{"compound": "Ta", "space_group": "Im-3m", "system": "in shear on (110) along [1-10], other stresses relaxed", "method": "r2SCAN", "strain normal to the shear plane at 11.2% shear strain [%]": -0.1, "strain normal to the shear plane at 11.8% shear strain [%]": -0.4, "strain normal to the shear plane at 14% shear strain [%]": -0.7}
{"compound": "the reactant complex of the gas-phase abstraction Ru(EtCp)(dmpd) + H → Ru(cyclo[C(CH2CH2)CHCHCHCH])(dmpd) + H2", "system": "doublet; dmpd: 2,4-dimethylpentadienyl", "method": "ωB97M-V//ωB97X-D3(BJ)", "remark": "not checked against measurements", "ΔH(298 K) relative to separated reactants [kJ mol⁻¹]": -80.3}
{"compound": "the gas-phase dissociative electron attachment e⁻ + CMe4 → CH2tBu + H⁻", "system": "parent molecule: neopentane", "method": "ωB97M-V//ωB97X-D3(BJ)", "remark": "not checked against measurements", "thermochemical onset at 0 K [eV]": 3.59}
{"compound": "the reaction N(CH3)2* + NH3* → HN(CH3)2* + NH2* on N/Ti-terminated TiN(100)", "method": "RPBE//rev-vdW-DF2", "remark": "a lower minimum lies just before the saddle; the top lies below the separated reactants or products", "energy barrier measured from the isolated adsorbed reactants [eV]": 0.04}
{"compound": "(11-20) slab in vacuum with 10 cation layers cleaved from bulk wurtzite GaN (space group P6_3mc)", "system": "after adsorption of 1 H2O per 29 Å² on each of the two surfaces", "method": "r2SCAN+rVV10", "remark": "this method missed its lab check", "surface energy σ (mean of both faces, relative to the crystal and free H2O at 0 K) [J/m^2]": 0.9, "average adsorption energy E_ads per H2O molecule, referenced to the clean slab (negative if favourable) [eV]": -2.217}
{"compound": "two-atom system of uncharged Ar and Se in free space", "system": "zero of energy at infinitely separated atoms, lowest electronic state obtained", "method": "scalar-relativistic LDA", "remark": "not checked against measurements", "interatomic potential at 1.1 Å [eV]": 73.27, "interatomic potential at 1.2 Å [eV]": 47.44, "interatomic potential at 1.3 Å [eV]": 30.49, "interatomic potential at 1.4 Å [eV]": 19.50, "interatomic potential at 1.5 Å [eV]": 12.39, "interatomic potential at 1.6 Å [eV]": 7.830}
{"compound": "zinc blende Si0.5Ge0.5", "system": "interstitial vanadium, chemically ordered alloy, total spin moment of 2 μ_B in the +1 charge state and 1 μ_B in the 0 charge state, with the +1 state in a metastable geometry", "method": "DD-r2SCAN", "remark": "the spin is unsure; such values missed their lab check", "full width at half maximum of the emission band at 0 K for electron capture at charge +1 [eV]": 0.09, "luminescence band width at 0 K for capture of a hole by the defect with charge 0 [eV]": 0.10}
{"compound": "rutile SnO2", "space_group": "P42/mnm", "system": "vacancy of O, charge 0", "method": "r2SCAN", "remark": "such values missed their lab check", "O 1s binding energy shift relative to defect-free bulk in the initial-state approximation (single atom 2.6 Å from the defect centre) [eV]": 0.03, "oxygen 1s initial-state chemical shift in binding energy, referenced to the perfect lattice and averaged over the 4 atoms in the lower-valued of 2 distinct sets lying 2.9 Å from the centre of the defect [eV]": 0.06, "initial-state O 1s core-level binding energy shift relative to the pristine crystal, averaged over 4 atoms at 2.9 Å from the defect center (higher value of 2 inequivalent site types at that distance) [eV]": 0.17, "initial-state O 1s BE shift vs. the perfect crystal (avg. of 2 atoms, 3.2 Å from defect center) [eV]": -0.02, "initial-state O 1s BE shift vs. the perfect crystal (avg. of 2 atoms, 3.5 Å from defect center) [eV]": 0.00}
{"compound": "bare RuAl(110)", "system": "C atom (bonded to 3 H and N) of intact adsorbed HNEtMe, coverage 1.00 per nm²", "method": "PBEsol ΔSCF on r2SCAN+rVV10 geometries", "remark": "its lab check passed, but had no case like this", "binding energy E_b of the carbon 1s level with respect to the Fermi energy after calibration to one experimental line [eV]": 285.70}
{"compound": "gas-phase dissociative ionization e⁻ + SiMe3(NHMe) → SiMe3⁺ + NHMe + 2 e⁻", "method": "CCSD(T)//ωB97X-D3(BJ)", "remark": "not checked against measurements", "thermochemical onset at 0 K [eV]": 10.64}
{"compound": "electron-induced dipolar dissociation of gaseous SiH3(OAc) into H⁻ and SiH2(OAc)⁺", "method": "B2GP-PLYP-D3(BJ)//ωB97X-D3(BJ)", "remark": "not checked against measurements", "thermochemical onset at 0 K [eV]": 9.39}
{"compound": "non-crystalline In-Zn oxide of metal composition In:Zn = 1:1", "system": "In atom (bonded to 5 O; to 6 O without the defect; 2.29 Å from the defect) at an O vacancy (charge +2; the missing O was bonded to 4 In; nearest metals In at 2.3 Å, In at 2.3 Å, In at 2.3 Å, In at 2.5 Å and In at 3.3 Å)", "method": "LAK on r2SCAN geometries", "remark": "such values missed their lab check, which had only other elements; a learned potential made the glass; the structure isn't a minimum in HSE06; includes a lasting rearrangement of the glass", "¹¹⁵In C_Q [MHz]": 280}